At the DFT-r2SCAN level, Na4IrGe (space group P4/nmm, no. 129) shows a lowest principal resistivity ρ_min at 300 K (phonon scattering only) of 10.32 micro-ohm cm, an electrical resistivity anisotropy ratio (max/min) of 3.92, a Ziman resistivity ρe-ph at T = 77 K (r²SCAN) of 2.64 micro-ohm cm, a temperature coefficient of the phonon-limited resistivity at 300 K in r2SCAN of 0.35 % per K, a τ_Drude (300 K, r2SCAN) of 27.8 fs and a r2SCAN plasma frequency of 3.58 eV.
At the DFT-r2SCAN level, Hf4Sn3B4 (space group R3m) shows a lowest principal resistivity ρ_min at 300 K (phonon scattering only) of 7.85 micro-ohm cm, an electrical resistivity anisotropy ratio (max/min) of 6.24, a Ziman resistivity ρe-ph at T = 77 K (r²SCAN) of 1.78 micro-ohm cm, a temperature coefficient of the phonon-limited resistivity at 300 K in r2SCAN of 0.381 % per K, a τ_Drude (300 K, r2SCAN) of 20.3 fs and a r2SCAN plasma frequency of 4.70 eV.
At the DFT-PBEsol level, CoCu2Be2 (space group I4/mmm, no. 139) shows a lowest principal resistivity ρ_min at 300 K (phonon scattering only) of 4.70 micro-ohm cm, an electrical resistivity anisotropy ratio (max/min) of 1.24, a resistivity due to phonon scattering at 77 K, calculated with Ziman's formula of 0.50 micro-ohm cm, a phonon-limited TCR at 300 K of 0.42 % per K, a Drude scattering time τ at 300 K of 26.2 fs and a plasma frequency (PBEsol) of 6.09 eV.
According to DFT-r2SCAN, Sc2RuIn (space group P4/mmm) has a lowest principal resistivity ρ_min at 300 K (phonon scattering only) of 8.92 micro-ohm cm.
According to DFT-PBEsol, CoGe (space group P-62m) has a lowest principal resistivity ρ_min at 300 K (phonon scattering only) of 2.24 micro-ohm cm, an electrical resistivity anisotropy ratio (max/min) of 23.73 and a square-wire resistivity ρ (w = 8 nm, T = 300 K) of 4.0 micro-ohm cm.
According to DFT-PBEsol, Li3Ni2Si2 (space group R-3m, no. 166) has a lowest principal resistivity ρ_min at 300 K (phonon scattering only) of 7.05 micro-ohm cm, an electrical resistivity anisotropy ratio (max/min) of 2.04, a resistivity due to phonon scattering at 77 K, calculated with Ziman's formula of 0.96 micro-ohm cm, a phonon-limited TCR at 300 K of 0.40 % per K, a Drude scattering time τ at 300 K of 17.9 fs and a plasma frequency (PBEsol) of 5.67 eV.
At the DFT-PBEsol level, Ti2GaN MAX phase shows a lowest principal resistivity ρ_min at 300 K (phonon scattering only) of 20.16 micro-ohm cm, an electrical resistivity anisotropy ratio (max/min) of 1.06, a resistivity due to phonon scattering at 77 K, calculated with Ziman's formula of 1.90 micro-ohm cm, a phonon-limited TCR at 300 K of 0.43 % per K, a Drude scattering time τ at 300 K of 18.1 fs and a plasma frequency (PBEsol) of 3.63 eV.
According to DFT-r2SCAN, RhTh2N2 (space group I4/mmm, no. 139) has a lowest principal resistivity ρ_min at 300 K (phonon scattering only) of 10.41 micro-ohm cm, an electrical resistivity anisotropy ratio (max/min) of 7.92, a Ziman resistivity ρe-ph at T = 77 K (r²SCAN) of 1.88 micro-ohm cm, a temperature coefficient of the phonon-limited resistivity at 300 K in r2SCAN of 0.40 % per K, a τ_Drude (300 K, r2SCAN) of 17.9 fs and a r2SCAN plasma frequency of 4.31 eV.